DFT results

r2SCAN run on beryllium sulfide (BeS) (space group P42/mnm) finished: average Be vibrational frequency ωav = 497 cm-1, average S vibrational frequency ωav = 288 cm-1
r²SCAN with spin–orbit coupling run on KBN2H6 (space group P21), positive charge carriers (holes) (remark: The holes are so heavy that they may hop rather than move in bands, which the calculation assumes) finished: Seebeck coefficient α for a doping density of 1e+18/cm³ at 900 K = 861 μV K⁻¹, Seebeck coefficient α for a doping density of 1e+19/cm³ at 900 K = 663 μV K⁻¹, Seebeck coefficient α for a doping density of 1e+20/cm³ at 900 K = 464 μV K⁻¹, Seebeck coefficient α for a doping density of 1e+21/cm³ at 900 K = 265 μV K⁻¹
r2SCAN run on lithium carbide (Li2C2) (space group Immm) finished: average Li vibrational frequency ωav = 360 cm-1, average C vibrational frequency ωav = 555 cm-1
r2SCAN run on MgZnSi2P4 (space group I-4) finished: heat capacity per unit mass at constant volume and 298 K = 0.615 J g⁻¹ K⁻¹
r2SCAN run on monoclinic Cu2SiS3 (space group Cc) (remark: signs depend on the cell's orientation) finished: optical-phonon contribution to the Pockels tensor element r33 = -0.03 pm/V, optical-phonon contribution to the Pockels tensor element r11 = -0.10 pm/V, optical-phonon contribution to the Pockels tensor element r31 = -1.60 pm/V, optical-phonon contribution to the Pockels tensor element r42 = 0.64 pm/V, optical-phonon contribution to the Pockels tensor element r23 = 0.03 pm/V, optical-phonon contribution to the Pockels tensor element r51 = 0.68 pm/V
r2SCAN run on GaAuO2 (space group R-3m) finished: average second-order on-site IFC of Au atoms = 176 N/m, average second-order on-site IFC of Ga atoms = 262 N/m, average second-order on-site IFC of O atoms = 226 N/m
r2SCAN run on AlGa3Cu4Se8 (space group P1) (remark: signs depend on the cell's orientation) finished: clamped-ion electro-optic coefficient r21 = 1.99 pm/V, clamped-ion electro-optic coefficient r31 = -1.93 pm/V, clamped-ion electro-optic coefficient r62 = 1.99 pm/V, clamped-ion electro-optic coefficient r53 = -1.94 pm/V, clamped-ion electro-optic coefficient r63 = 1.39 pm/V, clamped-ion electro-optic coefficient r41 = 1.40 pm/V
r2SCAN run on Cu4KS3 (space group P4/mmm) finished: rate of change of the top mode's frequency with pressure = 5.6 cm-1/GPa, γi of the highest-frequency mode = 1.01, smallest Gruneisen parameter of phonon modes at 50 cm-1 and above = 0.91, elastic bulk modulus = 52 GPa